Simulation summary

Within HSE06 hybrid DFT, a (010) slab of monoclinic BeZnTe2 in Cm, No. 8 (d_slab = 4.1 Å) is found to have a calculated smallest valence-to-conduction band gap at the same k-point of 3.525 eV.
Ir_Ru^× in orthorhombic Mo5RuIrAl in Pmm2, No. 25 (supercell of 32 atoms) was studied in DFT (PBEsol), where its electronic density of states near the Fermi level (within about 0.4 eV) equals 0.621 states/eV per atom.
A (010) slab of monoclinic CuAlSSe in Cc, No. 9 (d_slab = 11.5 Å) was studied in HSE06 hybrid DFT, where its calculated bandgap energy equals 2.8 eV.
La_i^× in tetragonal La2Ni4InGa3 in P-4m2, No. 115 (30-atom supercell, elemental reference states) was studied in rev-vdW-DF2 (remark: doubtful: it includes the strain energy of another functional's geometry), where its E_f equals 3.2 eV.
monoclinic Cu2HfSe2S in P21/m, No. 11 was studied in B1WC, where its calculated bandgap energy equals 1.3 eV.
Within SevenNet-0 (machine-learned potential), TaNiPdAu in F222 (remark: doubtful: it relaxed to a cell whose proportions differ from the given one's by over 8%) is found to have an average volume per atom of 15 Å³/atom.
Within r2SCAN meta-GGA, a (11-20) slab of trigonal Pd4Cu3Al2 in P-3m1, No. 164 (d_slab = 8.4 Å) is found to have an average nearest-neighbor distance of 2.512 Å, a distance between the top and bottom atomic planes of the slab of 6.438 Å and a minimum atomic pair distance r_min of 2.425 Å.
Within r2SCAN meta-GGA, a 2D slab of HfZrS2Se2 is found to have a calculated max. energy gap near EF of 1.175 eV and a calculated ε(lowest unoccupied) − ε(highest occupied) of 1.175 eV.
Within HSE06 hybrid DFT, Nb3Ni5Sb5 in C2 (remark: doubtful: it includes the strain energy of another functional's geometry) is found to have a formation energy of -0.4 eV per atom.
Within DFT (PBEsol), Na2ZrTeO6 in R-3 (remark: without LO-TO splitting) is found to have an ω_max(Γ) of 838 cm⁻¹.
Within PET-OMat-S (machine-learned potential), a (010) slab of monoclinic SrAgCrTe3 in P21/m, No. 11 (d_slab = 4.2 Å) is found to have a surface energy σ of 0.3 J m⁻².
Within TM, Pd substituting for Nb in Sr2AlNbO6 in Fm-3m (1 in 4) (remark: doubtful) is found to have a net μ_spin per cell of 0.389 Bohr magnetons and a max. atomic spin moment ms of 0.087 Bohr magnetons.
Within r2SCAN meta-GGA, BaSr2Ga2Si2 in Immm is found to have a formation energy of -0.6 eV per atom.
Within DD-r²SCANH, rhombohedral GaBPAs in R3m, No. 160 (-1.2% biaxial strain in the (0001) plane, indexed on the ordered cell) is found to have a calculated max. energy gap near EF of 1.246 eV and a calculated ε(lowest unoccupied) − ε(highest occupied) of 1.246 eV.
Ta3Pt in Pm-3n was studied in DFT (PBEsol), where its formation energy equals -0.4 eV per atom.
A (10-10) slab of trigonal FeCo8Ni3 in P-31m, No. 162 (d_slab = 7.4 Å) was studied in HSE06 hybrid DFT (remark: doubtful: it includes the strain energy of another functional's geometry), where its surface energy σ equals 1.9 J m⁻².
Within DFT (PBEsol), a (010) slab of monoclinic Zr2Mo3Ge4 in P21/c, No. 14 (d_slab = 10.2 Å) is found to have an electron work function of 3.8 eV.
Ag substituting for Rh in Ca2RhPdSn4 in Amm2 (1 in 4) was studied in DFT (PBEsol), where its ΔE_sub equals 1.1 eV.
Within DFT (PBEsol), a (11-20) slab of hexagonal MgTi2C in P63/mmc, No. 194 (d_slab = 7.7 Å) is found to have an electronic density of states near the Fermi level (within about 0.2 eV) of 0.978 states/eV per atom.
Within DFT (PBEsol), a (10-10) slab of trigonal Y3Sb2S in P-3m1, No. 164 (d_slab = 14.4 Å) is found to have an electron work function of 3.4 eV.
Within r2SCAN meta-GGA, Cu_Ni (site 3 of 3) in tetragonal MnFe4Pt2Ni3 in P4mm, No. 99 (16.7% Cu doping) is found to have a unit-cell parameter a of 2.685 Å, a c-axis lattice parameter of 17.51 Å, an average distance from the dopant site to its 12 nearest neighbors of 2.586 Å and a lattice volume change on a per-atom basis of 0.356 %.
Within DFT (PBEsol), Cs_i^× in rhombohedral Cs3PS3 in R3m, No. 160 (supercell of 56 atoms) is found to have a net μ_spin per cell of 1 Bohr magnetons and a max. atomic spin moment ms of 0.198 Bohr magnetons.
hexagonal CaY2Ag6 in P6/mmm, No. 191 was studied in optPBE-vdW (remark: doubtful: it includes the strain energy of another functional's geometry), where its formation energy equals -0.3 eV per atom.
Within r2SCAN meta-GGA, a (11-20) slab of hexagonal MgZnGa in P-6m2, No. 187 (d_slab = 10.8 Å) is found to have an electronic density of states near the Fermi level (within about 0.2 eV) of 0.414 states/eV per atom.